## Mo0.7B0.3 amorphous alloy
r²SCAN results
remark: a learned potential made the glass; this method failed its lab check
total thermal conductivity (100 K): 2.32 W/(m K)
total thermal conductivity (150 K): 3.32 W/(m K)
total thermal conductivity (200 K): 4.25 W/(m K)
total thermal conductivity (250 K): 5.16 W/(m K)
total thermal conductivity (400 K): 7.87 W/(m K)
total thermal conductivity (500 K): 9.71 W/(m K)

## amorphous Mo47N33W20
r²SCAN results
remark: a learned potential made the glass; this method failed its lab check
total thermal conductivity (100 K): 1.74 W/(m K)
total thermal conductivity (150 K): 2.48 W/(m K)
total thermal conductivity (200 K): 3.19 W/(m K)
total thermal conductivity (250 K): 3.90 W/(m K)
total thermal conductivity (400 K): 6.01 W/(m K)
total thermal conductivity (500 K): 7.46 W/(m K)

## Mo57W43 amorphous alloy
r²SCAN results
remark: a learned potential made the glass; some cells are partly ordered; this method failed its lab check
total thermal conductivity (100 K): 2.65 W/(m K)
total thermal conductivity (150 K): 3.80 W/(m K)
total thermal conductivity (200 K): 4.92 W/(m K)
total thermal conductivity (250 K): 6.02 W/(m K)
total thermal conductivity (400 K): 9.33 W/(m K)
total thermal conductivity (500 K): 11.6 W/(m K)

## W53Y47 amorphous alloy
r²SCAN results
remark: a learned potential made the glass; the alloy has partly unmixed; this method failed its lab check
total thermal conductivity (100 K): 1.58 W/(m K)
total thermal conductivity (150 K): 2.22 W/(m K)
total thermal conductivity (200 K): 2.85 W/(m K)
total thermal conductivity (250 K): 3.48 W/(m K)
total thermal conductivity (400 K): 5.38 W/(m K)
total thermal conductivity (500 K): 6.66 W/(m K)